DFT-HSE06 run on Sc2PBi in R-3m, rhombohedral, neutral phosphorus-site vacancy (V(P)), 28-atom cell finished: electronic density of states near the Fermi level (within about 0.4 eV) = 0.284 states/eV per atom
TM run on TaMn4Rh in F-43m, cubic, titanium incorporated on the manganese sublattice (Ti(Mn)), 1 in 16 (remark: doubtful: the average over energy may be far from the value at the Fermi level itself, and can even change the other way) finished: electronic density of states near the Fermi level (within about 0.4 eV) = 1.217 states/eV per atom